Au5Sn (space group R32); HSE (remark: doubtful: the k-mesh, or the interpolation on it, may be too coarse); density of states within about 0.2 eV of the Fermi level 0.215 states/eV per atom
Sr₂Y₂O₅ (space group P4/mmm); HSE; volume 17 Å³/atom
Zr4PtIn3 (space group P4/mmm); GGA-PBEsol; volume 20 Å³/atom
CoSn₄ (space group P4/nbm), (001)-plane biaxial strain: +0.5%; GGA-PBEsol; mean in-plane stress, positive in tension 0.921 GPa
Nb₂Zr₂CN₃ (space group R3̄m); PET-MAD-S 1.6 (machine-learned potential); volume 12 Å³/atom
Hf₂Zr₂SSe₇ (space group P3m1), +3% biaxial strain in (0001), no Poisson relaxation; PBEsol0; calculated smallest direct gap 2.446 eV
CsLaSn₂O₆ (space group P4/mmm), under uniaxial strain of -1% in the [001] direction; GGA-PBEsol; calculated band gap 1.1 eV
HfMo₂TiO₈ (space group P2/m); GGA-PBEsol; volume 11 Å³/atom
ZrOTe (space group P6₃mc); r2SCAN+D3(BJ); density of states within about 0.2 eV of the Fermi level 0.208 states/eV per atom
Tl₂NaLaF₆ (space group I4/m); r²SCAN; hole mass (harmonic mean over directions) 2.330 m_e
WTaMoNi5 (space group Cm); PET-OMat-S (machine-learned potential); bulk modulus 225 GPa
Li₂AuTaSe₂S₂ (space group Fmm2), same cell size and shape as Li₂AgTaSe₂S₂; HSE; mean electron effective mass 0.39 m_e
Sr3Sb2P (space group P-62m); TM; formation energy -1.0 eV/atom
Sr₃Bi₂O₄Te₂ (space group R3̄m); rVV10; bulk modulus 50 GPa
Heusler ZrCo₂Sn; r²SCAN; density of states within about 0.2 eV of the Fermi level 0.195 states/eV per atom; mean Fermi velocity 5.193 10⁵ m/s; spin polarisation near the Fermi level 95.70 %; largest spin moment on one atom 1.240 μB
BaSi₇P₁₀ (space group P1), (001)-plane biaxial strain: +1.6%; HSE; calculated smallest direct gap 1.516 eV; energy relative to the unstrained cell 5.037 meV/atom; mean in-plane stress, positive in tension 2.209 GPa